PbSnSe2 (space group P2/m), S substituting for Se (site 4 of 4), 1 in 16 by r²SCAN (remark: doubtful: it includes the strain energy of another functional's geometry) → energy of substitution 0.00 eV
tetragonal KNaMg<sub>2</sub>Bi<sub>2</sub> (space group #99), As atom occupying a Bi lattice site (site 1 of 2), 1 in 8 by AM05 → energy of substitution -0.45 eV
orthorhombic CaTiN<sub>2</sub> (space group #59), Se atom occupying a N lattice site (6-fold site), 1 in 16 by r2SCAN+D3(BJ) → energy of substitution 0.61 eV
monoclinic Y<sub>6</sub>PAs<sub>5</sub> (space group #12), Zr atom occupying an Y lattice site (site 1 of 2), 1 in 18 by r²SCAN → energy of substitution 1.01 eV
orthorhombic Sr<sub>2</sub>PtCu<sub>3</sub>Ge<sub>4</sub> (space group #21), Al atom occupying a Ge lattice site (site 3 of 3), 1 in 12 by MACE-MPA-0 (machine-learned potential) → energy of substitution 0.11 eV
monoclinic La<sub>6</sub>AgGa (space group #12), Pt atom occupying an Ag lattice site, 1 in 4 by SevenNet-l3i5 (machine-learned potential) (remark: doubtful: it relaxed to a cell whose proportions differ from the given one's by over 8%) → energy of substitution -1.69 eV
InGaAl₄Sb₆ (space group Pm, monoclinic), Tl_In center, 1 out of 4 by r2SCAN+rVV10 → energy of substitution 0.75 eV
spinel zinc gallate (space group #227), Ni atom occupying a Zn lattice site, 1 in 4 by r2SCAN+rVV10 (remark: doubtful: the run may have ended in a false, metastable or unconverged electronic or spin state) → energy of substitution 2.34 eV
monoclinic Pd<sub>3</sub>NiSi<sub>4</sub> (space group #6), Zn atom occupying a Si lattice site (site 2 of 4), 1 in 16 by MACE-MPA-0 (machine-learned potential) → energy of substitution 0.22 eV
rhombohedral VHf<sub>2</sub>TaC<sub>4</sub> (space group #166), Zr atom occupying a Hf lattice site, 1 in 8 by HSE → energy of substitution 0.08 eV
orthorhombic Ca<sub>2</sub>Ag<sub>4</sub>Al<sub>5</sub> (space group #69), Zn atom occupying an Al lattice site (site 3 of 3), 1 in 15 by GGA-PBEsol → energy of substitution 0.00 eV
orthorhombic ZnGePAs (space group #24), Sn atom occupying a Ge lattice site, 1 in 8 by r2SCAN+D3(BJ) → energy of substitution 0.10 eV